Q: What does r2SCAN+rVV10 give for the tetragonal Sc5CoAg4 (110) surface (P4/mmm) (6.9 Å film)?
A: The work function φ is 3.63 eV.

Task: estimate the MVS result for the tetragonal Pd2InAl (110) surface (P4/mmm) (8.6 Å film).
Answer: work function φ 4.61 eV

Q: What does HISS give for the (110) surface of Pd5Sn2 (Ibam) (11.5 Å film)?
A: The work function φ is 4.70 eV.

Task: estimate the r2SCAN+SOC result for the hexagonal Mg3Y3Pd2Au (10-10) surface (P-62m) (12.9 Å film).
Answer: work function φ 3.22 eV

Q: What does DFT-PBEsol give for the (10-10) surface of GdPdSb (P63mc) (7.9 Å film)?
A: The work function φ is 4.47 eV.

Q: What does r2SCAN+rVV10 give for the tetragonal TiAu2Al (110) surface (P4/mmm) (8.6 Å film)?
A: The work function φ is 4.45 eV.

Q: What does SOGGA give for the tetragonal Pt2CuZn (100) surface (I4/mmm) (7.9 Å film)?
A: The work function φ is 5.04 eV.

Task: estimate the rVV10 result for a sheet of HfSbSe4 (C2/m) (1 layer) (remark: doubtful).
Answer: work function φ 5.85 eV

Q: What does vdW-DF-C09 give for the orthorhombic VIr5 (100) surface (Cmmm) (3.8 Å film)?
A: The work function φ is 5.05 eV.

Task: estimate the DFT-r2SCAN result for the trigonal Ba3Sr2In4 (10-11) surface (P-3m1) (18.4 Å film).
Answer: work function φ 2.27 eV

Q: What does DFT-r2SCAN give for the tetragonal FeCo2Al3 (101) surface (P4/mmm) (8.0 Å film) (remark: doubtful: the cells may be in different spin or electronic states, so their differences needn't come from the stated change)?
A: The work function φ is 4.16 eV.

Q: What does HISS give for the triclinic Cu7GaAl4 (001) surface (P-1) (12.6 Å film)?
A: The work function φ is 4.72 eV.

Q: What does DFT-HSE06 give for the tetragonal SrAg2GeSi (100) surface (I4mm) (8.7 Å film)?
A: The work function φ is 3.68 eV.

Task: estimate the DFT-PBEsol result for a film, in (111) orientation, of Ti3Ga (about 9 Å thick).
Answer: work function φ 4.36 eV

Q: What does DFT (LDA) give for the tetragonal Nb2IrSi2 (100) surface (P4/mbm) (12.2 Å film)?
A: The work function φ is 4.50 eV.

Task: estimate the DFT-HSE06 result for the tetragonal Au2AgIn (100) surface (I-4m2) (6.1 Å film).
Answer: work function φ 4.38 eV

Task: estimate the DFT-PBEsol result for a Sc substitutional on Mo (ScMo) in a sheet of WMoS4 (1 in 6).
Answer: work function φ 5.76 eV

Task: estimate the DFT-PBEsol result for the (10-10) surface of MgZrSe2 (P63/mmc) (9.6 Å film).
Answer: work function φ 3.89 eV

Q: What does DFT-r2SCAN give for a film, in (001) orientation, of MnSi2 (about 15 Å thick) (remark: doubtful)?
A: The work function φ is 4.84 eV.

Q: What does DFT-r2SCAN give for the (010) surface of ZrCoSi (Pnma) (7.6 Å film)?
A: The work function φ is 4.22 eV.

Q: What does v2-sregTM give for the (110) surface of ZrAg4 (I4/m) (4.6 Å film)?
A: The work function φ is 4.39 eV.

Task: estimate the DFT-HSE06 result for the rhombohedral LaY4Al2 (10-11) surface (R-3m) (4.5 Å film).
Answer: work function φ 3.17 eV

Task: estimate the MGGAC result for a film, in (001) orientation, of YAl (about 11 Å thick, with Ga for the outermost Al).
Answer: work function φ 3.43 eV

Q: What does AM05 give for the rhombohedral Co3Cu (11-20) surface (R-3m) (7.4 Å film)?
A: The work function φ is 4.09 eV.

Task: estimate the DFT-HSE06 result for the orthorhombic AuIn3 (100) surface (Pmmn) (10.4 Å film).
Answer: work function φ 3.94 eV

Task: estimate the DFT-HSE06 result for the (110) surface of SrAg3Ga2 (C2/m) (12.4 Å film).
Answer: work function φ 3.21 eV

Q: What does DFT-PBEsol give for a film, in (110) orientation, of K2NaZnF6 (about 9 Å thick, with Br for the outermost F) (remark: doubtful)?
A: The work function φ is 6.39 eV.

Task: estimate the DFT-r2SCAN result for the tetragonal Ca3Mg2Al (110) surface (P4/mmm) (10.8 Å film).
Answer: work function φ 3.11 eV

Q: What does MS-PBEl give for the rhombohedral SrAu2Cu (11-20) surface (R-3m) (11.1 Å film)?
A: The work function φ is 3.50 eV.

Q: What does DFT (LDA) give for the monoclinic Sn5Se4 (010) surface (P21/c) (5.7 Å film) (remark: doubtful)?
A: The work function φ is 4.67 eV.

Q: What does DFT-HSE06 give for a film, in (100) orientation, of ScZrIn (about 8 Å thick)?
A: The work function φ is 3.02 eV.

Task: estimate the r2SCAN+SOC result for the (110) surface of Ni3Cu (P4/mmm) (3.5 Å film).
Answer: work function φ 4.91 eV